Relaxed structures from a DFT study of these cases:
- solid Co(C15H23Si2)2 (C15H23Si2 has SMILES C[Si](C)(C)c1cc([Si](C)(C)C)[c-]2ccccc12); molecular crystal
- gaseous Co(C15H23Si2)2 (C15H23Si2 has SMILES C[Si](C)(C)c1cc([Si](C)(C)C)[c-]2ccccc12)

They can include metastable forms, forms that only their symmetry keeps from distorting, and reference structures, such as a clean host or a free molecule. Many lattices were held, and may come from another functional.

The crystal (Co(C15H23Si2)2, net moment 4 μB), relaxed in rev-vdW-DF2 with the lattice free:
{"group": "P2_1/c", "cell": {"a": 9.525, "b": 21.286, "c": 17.814, "beta": 120.15}, "sites": [["C", "4e", 0.026, 0.2356, 0.1227], ["C", "4e", 0.0293, 0.0353, 0.3631], ["C", "4e", 0.0293, 0.1836, 0.8136], ["C", "4e", 0.0538, 0.0548, 0.2005], ["C", "4e", 0.1702, 0.6728, 0.2312], ["C", "4e", 0.2, 0.6208, 0.0305], ["C", "4e", 0.2, 0.0526, 0.0231], ["C", "4e", 0.2037, 0.2087, 0.5325], ["C", "4e", 0.212, 0.619, 0.2876], ["C", "4e", 0.2165, 0.115, 0.049], ["C", "4e", 0.2212, 0.027, 0.8093], ["C", "4e", 0.2214, 0.6903, 0.628], ["C", "4e", 0.2515, 0.7282, 0.2789], ["C", "4e", 0.2896, 0.0048, 0.0835], ["C", "4e", 0.3048, 0.6269, 0.8032], ["C", "4e", 0.3094, 0.1719, 0.7187], ["C", "4e", 0.3141, 0.6427, 0.3754], ["C", "4e", 0.3218, 0.1302, 0.137], ["C", "4e", 0.3299, 0.0113, 0.608], ["C", "4e", 0.34, 0.7092, 0.3702], ["C", "4e", 0.3593, 0.1901, 0.1827], ["C", "4e", 0.3902, 0.6119, 0.4566], ["C", "4e", 0.3965, 0.0185, 0.1702], ["C", "4e", 0.4143, 0.0816, 0.1989], ["C", "4e", 0.4371, 0.7434, 0.4477], ["C", "4e", 0.4637, 0.1756, 0.2734], ["C", "4e", 0.4696, 0.0768, 0.438], ["C", "4e", 0.4863, 0.6465, 0.5311], ["C", "4e", 0.4918, 0.2119, 0.9737], ["C", "4e", 0.4924, 0.6102, 0.215], ["Co", "4e", 0.4157, 0.6572, 0.2911], ["H", "4e", 0.0097, 0.5646, 0.3698], ["H", "4e", 0.0279, 0.6978, 0.426], ["H", "4e", 0.04, 0.2171, 0.184], ["H", "4e", 0.0462, 0.5279, 0.107], ["H", "4e", 0.0487, 0.1783, 0.7579], ["H", "4e", 0.0622, 0.7254, 0.8989], ["H", "4e", 0.0821, 0.1423, 0.8559], ["H", "4e", 0.088, 0.6714, 0.1611], ["H", "4e", 0.0907, 0.1812, 0.4985], ["H", "4e", 0.0983, 0.2253, 0.8503], ["H", "4e", 0.1059, 0.6164, 0.0489], ["H", "4e", 0.1064, 0.0769, 0.3937], ["H", "4e", 0.1109, 0.5056, 0.8796], ["H", "4e", 0.1148, 0.0399, 0.9556], ["H", "4e", 0.129, 0.0125, 0.2119], ["H", "4e", 0.1371, 0.0944, 0.2334], ["H", "4e", 0.146, 0.0697, 0.7854], ["H", "4e", 0.1463, 0.1518, 0.0022], ["H", "4e", 0.1466, 0.6049, 0.9626], ["H", "4e", 0.1574, 0.7299, 0.5839], ["H", "4e", 0.1703, 0.6465, 0.5909], ["H", "4e", 0.1982, 0.2468, 0.4894], ["H", "4e", 0.2266, 0.1313, 0.6922], ["H", "4e", 0.2306, 0.671, 0.0329], ["H", "4e", 0.2456, 0.0285, 0.5419], ["H", "4e", 0.2677, 0.6234, 0.8526], ["H", "4e", 0.2721, 0.0183, 0.6476], ["H", "4e", 0.2723, 0.544, 0.5616], ["H", "4e", 0.2754, 0.5818, 0.7679], ["H", "4e", 0.2782, 0.0268, 0.8806], ["H", "4e", 0.3047, 0.1775, 0.5436], ["H", "4e", 0.3184, 0.1846, 0.7808], ["H", "4e", 0.319, 0.0308, 0.7938], ["H", "4e", 0.3495, 0.6929, 0.6452], ["H", "4e", 0.3617, 0.0476, 0.3981], ["H", "4e", 0.3746, 0.5613, 0.4607], ["H", "4e", 0.416, 0.2381, 0.9137], ["H", "4e", 0.4272, 0.1254, 0.4358], ["H", "4e", 0.4299, 0.1561, 0.732], ["H", "4e", 0.4376, 0.6328, 0.8374], ["H", "4e", 0.4391, 0.0411, 0.6353], ["H", "4e", 0.4542, 0.1232, 0.9058], ["H", "4e", 0.455, 0.7062, 0.9454], ["H", "4e", 0.462, 0.5193, 0.7161], ["H", "4e", 0.4739, 0.5601, 0.9944], ["H", "4e", 0.4934, 0.7099, 0.174], ["Si", "4e", 0.0924, 0.5443, 0.2585], ["Si", "4e", 0.1936, 0.693, 0.7252], ["Si", "4e", 0.2283, 0.2382, 0.6382], ["Si", "4e", 0.3849, 0.5732, 0.1047]]}

A free molecule (30 C, 1 Co, 46 H and 4 Si atoms, net moment 1 μB), relaxed in rev-vdW-DF2:
81
pbc="F F F"
H 4.612 -2.004 0.895
H 3.494 -2.144 3.104
H 3.005 1.391 3.934
H 0.706 1.388 4.865
H 3.302 -1.763 -1.19
H 1.019 -2.058 3.284
H 3.385 1.548 1.486
H -1.274 1.528 3.387
H -1.825 -0.732 -3.399
H -0.89 -0.749 -4.912
H -0.536 0.464 -3.656
H 0.554 -4.275 -2.983
H -0.105 -3.725 -4.544
H -1.138 -3.74 -3.092
H 2.575 -0.549 -3.51
H 2.082 -1.571 -4.876
H 2.827 -2.312 -3.445
H -3.994 -1.157 1.105
H -4.483 -2.576 2.055
H -3.773 -2.794 0.441
H -2.662 -1.996 4.513
H -2.347 -0.416 3.761
H -0.989 -1.438 4.265
H -1.639 -4.702 1.481
H -2.376 -4.608 3.103
H -0.637 -4.281 2.887
H 2.106 4.648 -0.976
H 3.765 4.447 -1.598
H 3.369 3.965 0.071
H 1.557 1.44 -3.743
H 2.691 2.783 -3.996
H 1.055 3.109 -3.384
H 4.462 1.036 -0.504
H 4.91 1.736 -2.079
H 3.97 0.228 -2.003
H -2.549 4.507 0.823
H -4.098 4.212 -0.007
H -2.57 4.17 -0.923
H -3.135 1.307 -1.972
H -4.711 1.398 -1.153
H -3.626 0.018 -0.85
H -3.638 0.672 2.358
H -4.841 1.891 1.887
H -3.408 2.379 2.815
H -1.879 -1.642 -0.979
H -0.635 1.934 -1.745
C 3.522 -1.953 0.944
C 2.885 -2.041 2.203
C 2.153 1.457 3.254
C 0.843 1.448 3.782
C 2.793 -1.82 -0.228
C 1.503 -1.998 2.307
C 2.369 1.55 1.887
C -0.27 1.527 2.96
C -0.819 -0.586 -3.824
C -0.117 -3.542 -3.457
C 2.135 -1.52 -3.776
C -3.718 -2.19 1.361
C -1.996 -1.455 3.82
C -1.631 -4.147 2.433
C 2.989 3.99 -0.962
C 1.897 2.401 -3.332
C 4.109 1.21 -1.532
C -3.04 3.908 0.039
C -3.656 1.105 -1.023
C -3.761 1.709 2.015
C -0.902 -1.672 -0.495
C -0.236 1.804 -0.738
C 1.381 -1.767 -0.158
C 0.732 -1.868 1.132
C 1.257 1.638 1.023
C -0.087 1.617 1.56
C 0.351 -1.618 -1.189
C -0.705 -1.748 0.932
C 1.169 1.695 -0.43
C -1.036 1.697 0.447
Si 0.417 -1.78 -3.053
Si -2.014 -2.322 2.15
Si 2.548 2.261 -1.572
Si -2.872 2.064 0.395
Co 0.115 -0.013 0.125
